Computed values

TaNbC [P3m1] was studied in DFT-PBE, where its DOS within ~0.4 eV of E_F equals 0.383 states/eV per atom.
Pb2GeSi [P-4m2] was studied in DFT-PBE, where its DOS within ~0.4 eV of E_F equals 0.141 states/eV per atom.
Within DFT-PBEsol, TaNbN2 [Pmma] is found to have a DOS within ~0.4 eV of E_F of 0.190 states/eV per atom.
Tl2AlGaSe2Te2 [R3m] (2 + 2 superlattice) was studied in PBE+D3(BJ), where its DOS within ~0.4 eV of E_F equals 0.145 states/eV per atom.
Within BLYP, Cu2In5Sn [P4mm] is found to have a DOS within ~0.4 eV of E_F of 0.457 states/eV per atom.
Within LAK, InGaNAs [Pm] (1 + 1 superlattice) is found to have a DOS within ~0.4 eV of E_F of 0.128 states/eV per atom.
BaAs2 [P6/mmm] was studied in SCAN, where its DOS within ~0.4 eV of E_F equals 0.428 states/eV per atom.
Within DFT (LDA), Sn6SiGe [P-4m2] (2 + 2 superlattice) is found to have a DOS within ~0.4 eV of E_F of 0.081 states/eV per atom.